| compound | system | functional | attractive force drawing Al back to the surface after 8.76 fs [eV/Å] | attractive force drawing Al back to the surface after 18.08 fs [eV/Å] | attractive force drawing Al back to the surface after 26.19 fs [eV/Å] | attractive force drawing Al back to the surface after 36.62 fs [eV/Å] | attractive force drawing Al back to the surface after 48.27 fs [eV/Å] | attractive force drawing Al back to the surface after 59.4 fs [eV/Å] |
|---|---|---|---|---|---|---|---|---|
| (111)-oriented aluminum with 1.2 × 10¹⁴ oxygen atoms/cm² added to its bare surface | recoil ejection of Al from the surface, kick along the outward normal to the Al atom, which has 9 Al-Al and 1 Al-O bonds to the surface and lies 0.76 Å below the highest atom, 0.83 nm² cell at 0 K, one trajectory after a recoil of 5.224 eV | r2SCAN molecular dynamics | 1.00 | 0.75 | 1.09 | 1.37 | 1.51 | 1.41 |